Simulation summary

Within r2SCAN, BaZn in Pm-3m is found to have a lattice vibrational free energy at 50 K of 10 meV atom⁻¹, a lattice vibrational free energy at 100 K of 0.0 meV atom⁻¹, a lattice vibrational free energy at 200 K of -38 meV atom⁻¹, a lattice vibrational free energy at 298 K of -88 meV atom⁻¹, a lattice vibrational free energy at 600 K of -286 meV atom⁻¹ and a lattice vibrational free energy at 1000 K of -609 meV atom⁻¹.
CaO in P63/mmc was studied in r2SCAN, where its lattice vibrational free energy at 50 K equals 55 meV atom⁻¹, its lattice vibrational free energy at 100 K equals 54 meV atom⁻¹, its lattice vibrational free energy at 200 K equals 46 meV atom⁻¹, its lattice vibrational free energy at 298 K equals 29 meV atom⁻¹, its lattice vibrational free energy at 600 K equals -60 meV atom⁻¹ and its lattice vibrational free energy at 1000 K equals -236 meV atom⁻¹.
Within r2SCAN+rVV10, monoclinic Co(C10H8N2)(C2O4) in C2, #5 is found to have a lattice vibrational free energy at 50 K of 190 meV atom⁻¹, a lattice vibrational free energy at 100 K of 189 meV atom⁻¹, a lattice vibrational free energy at 200 K of 183 meV atom⁻¹, a lattice vibrational free energy at 298 K of 174 meV atom⁻¹, a lattice vibrational free energy at 600 K of 125 meV atom⁻¹ and a lattice vibrational free energy at 1000 K of 22 meV atom⁻¹.
Within r2SCAN+U, CaLaFeTaO6 in Pc is found to have a lattice vibrational free energy at 50 K of 58 meV atom⁻¹, a lattice vibrational free energy at 100 K of 56 meV atom⁻¹, a lattice vibrational free energy at 200 K of 45 meV atom⁻¹, a lattice vibrational free energy at 298 K of 26 meV atom⁻¹, a lattice vibrational free energy at 600 K of -69 meV atom⁻¹ and a lattice vibrational free energy at 1000 K of -253 meV atom⁻¹.
Within r2SCAN, hexagonal Mg3BO6H3 in P6_3/m, #176 is found to have a lattice vibrational free energy at 50 K of 137 meV atom⁻¹, a lattice vibrational free energy at 100 K of 137 meV atom⁻¹, a lattice vibrational free energy at 200 K of 133 meV atom⁻¹, a lattice vibrational free energy at 298 K of 123 meV atom⁻¹, a lattice vibrational free energy at 600 K of 64 meV atom⁻¹ and a lattice vibrational free energy at 1000 K of -63 meV atom⁻¹.
cubic FeCo5S8 in F-43m, #216 was studied in r2SCAN, where its lattice vibrational free energy at 50 K equals 50 meV atom⁻¹, its lattice vibrational free energy at 100 K equals 49 meV atom⁻¹, its lattice vibrational free energy at 200 K equals 39 meV atom⁻¹, its lattice vibrational free energy at 298 K equals 20 meV atom⁻¹, its lattice vibrational free energy at 600 K equals -76 meV atom⁻¹ and its lattice vibrational free energy at 1000 K equals -263 meV atom⁻¹.
orthorhombic perovskite RhPrO3 was studied in r2SCAN, where its lattice vibrational free energy at 50 K equals 61 meV atom⁻¹, its lattice vibrational free energy at 100 K equals 59 meV atom⁻¹, its lattice vibrational free energy at 200 K equals 50 meV atom⁻¹, its lattice vibrational free energy at 298 K equals 32 meV atom⁻¹, its lattice vibrational free energy at 600 K equals -59 meV atom⁻¹ and its lattice vibrational free energy at 1000 K equals -235 meV atom⁻¹.
Within r2SCAN, tetragonal HfP4S12 in I4_1/a, #88 is found to have a lattice vibrational free energy at 50 K of 51 meV atom⁻¹, a lattice vibrational free energy at 100 K of 47 meV atom⁻¹, a lattice vibrational free energy at 200 K of 32 meV atom⁻¹, a lattice vibrational free energy at 298 K of 9 meV atom⁻¹, a lattice vibrational free energy at 600 K of -103 meV atom⁻¹ and a lattice vibrational free energy at 1000 K of -308 meV atom⁻¹.
Within r2SCAN, CaRhRuO6 in P-31c is found to have a lattice vibrational free energy at 50 K of 65 meV atom⁻¹, a lattice vibrational free energy at 100 K of 64 meV atom⁻¹, a lattice vibrational free energy at 200 K of 55 meV atom⁻¹, a lattice vibrational free energy at 298 K of 38 meV atom⁻¹, a lattice vibrational free energy at 600 K of -48 meV atom⁻¹ and a lattice vibrational free energy at 1000 K of -218 meV atom⁻¹.
Within r2SCAN+rVV10, hexagonal In2BaP2 in P6_3/mmc, #194 is found to have a lattice vibrational free energy at 50 K of 29 meV atom⁻¹, a lattice vibrational free energy at 100 K of 25 meV atom⁻¹, a lattice vibrational free energy at 200 K of 3 meV atom⁻¹, a lattice vibrational free energy at 298 K of -29 meV atom⁻¹, a lattice vibrational free energy at 600 K of -171 meV atom⁻¹ and a lattice vibrational free energy at 1000 K of -419 meV atom⁻¹.
Er2Ru2O7 in Fd-3m was studied in r2SCAN, where its lattice vibrational free energy at 50 K equals 65 meV atom⁻¹, its lattice vibrational free energy at 100 K equals 64 meV atom⁻¹, its lattice vibrational free energy at 200 K equals 54 meV atom⁻¹, its lattice vibrational free energy at 298 K equals 37 meV atom⁻¹, its lattice vibrational free energy at 600 K equals -50 meV atom⁻¹ and its lattice vibrational free energy at 1000 K equals -222 meV atom⁻¹.
tetragonal FeCuS2 in I-42d, #122 was studied in r2SCAN, where its lattice vibrational free energy at 50 K equals 39 meV atom⁻¹, its lattice vibrational free energy at 100 K equals 36 meV atom⁻¹, its lattice vibrational free energy at 200 K equals 19 meV atom⁻¹, its lattice vibrational free energy at 298 K equals -7 meV atom⁻¹, its lattice vibrational free energy at 600 K equals -128 meV atom⁻¹ and its lattice vibrational free energy at 1000 K equals -348 meV atom⁻¹.